Simulation summary

| formula | symmetry | system | method | remark | result |
|---|---|---|---|---|---|
| TiAl | P-6m2 | -3% biaxial strain in the (0001) plane, other dimensions held | MACE-MPA-0 (machine-learned potential) | - | E_strained − E_unstrained 24.62 meV per atom; mean in-plane stress σ∥ (positive = tensile) -8.678 GPa |
| SnInAu4 | C2 | -0.8% isotropic strain within the (001) plane | PET-MAD-S 1.6 (machine-learned potential) | doubtful | E_strained − E_unstrained 1.232 meV per atom; mean in-plane stress σ∥ (positive = tensile) -1.077 GPa |
| Al2BiLaO6 | I-42m | (001) plane strained biaxially by +3.6%, remaining dimensions unchanged | MACE-MPA-0 (machine-learned potential) | - | E_strained − E_unstrained 32.34 meV per atom; mean in-plane stress σ∥ (positive = tensile) 11.68 GPa |
| SrLi4Se2Br2 | P4/mmm | uniaxially strained by +1.5% along [110], zero transverse strain | PET-OMAD-S (machine-learned potential) | - | E_strained − E_unstrained 0.771 meV per atom; σ_uniaxial (tensile > 0) 0.653 GPa |
| Mg2Ag2CO | R3m | -0.8% isotropic strain within the (0001) plane | SevenNet-l3i5 (machine-learned potential) | - | E_strained − E_unstrained 0.797 meV per atom; mean in-plane stress σ∥ (positive = tensile) -0.998 GPa |
| CdRbSb | P4/nmm | +2.4% isotropic strain within the (001) plane | rSCAN | doubtful | E_strained − E_unstrained 5.304 meV per atom |
| SiO2 | P6_222 | +2% isotropic strain within the (0001) plane | PBE+D3(BJ) | - | E_strained − E_unstrained 4.103 meV per atom; mean in-plane stress σ∥ (positive = tensile) 2.470 GPa |
| InCaRbP2 | P-4m2 | (001) plane strained biaxially by +2.4%, remaining dimensions unchanged | MACE-MPA-0 (machine-learned potential) | - | E_strained − E_unstrained 5.443 meV per atom; mean in-plane stress σ∥ (positive = tensile) 0.994 GPa |
| Pb3CdTe4 | Imma | -2.4% biaxial strain in the (100) plane | PET-OMAD-S (machine-learned potential) | - | E_strained − E_unstrained 15.14 meV per atom; mean in-plane stress σ∥ (positive = tensile) -3.414 GPa |
| Zn4MgO5 | Imm2 | uniaxial [010] strain of +1.2% | GGA-PBEsol | - | E_strained − E_unstrained 0.540 meV per atom; σ_uniaxial (tensile > 0) 1.296 GPa |
| Sn2GeSeTe2 | P-3m1 | +2.4% [0001]/[1-100] shear strain | PET-OMat-S (machine-learned potential) | - | E_strained − E_unstrained 2.233 meV per atom; shear stress τ 1.020 GPa |
| GeSnS3Se | P3m1 | -1.5% isotropic strain within the (0001) plane | r2SCAN+rVV10 | - | E_strained − E_unstrained 5.535 meV per atom; mean in-plane stress σ∥ (positive = tensile) -2.648 GPa |
| orthorhombic perovskite TiBaO3 | - | (001) plane strained biaxially by +1%, remaining dimensions unchanged | GGA-PBE | - | E_strained − E_unstrained 2.310 meV per atom; mean in-plane stress σ∥ (positive = tensile) 3.004 GPa |
| stannite SnZnCu2S4 | - | uniaxial [001] strain of -1% | GGA-PBE | - | E_strained − E_unstrained 0.351 meV per atom; σ_uniaxial (tensile > 0) -0.493 GPa |
| TaAlO4 | Cmc2_1 | +4.5% [001]/[010] shear strain | PET-OMat-S (machine-learned potential) | - | E_strained − E_unstrained 7.484 meV per atom; shear stress τ 4.332 GPa |
| Al2Ga2In3P7 | R3m | (10-10) plane strained biaxially by +2.4%, remaining dimensions unchanged | PET-OMat-S (machine-learned potential) | - | E_strained − E_unstrained 13.16 meV per atom; mean in-plane stress σ∥ (positive = tensile) 3.606 GPa |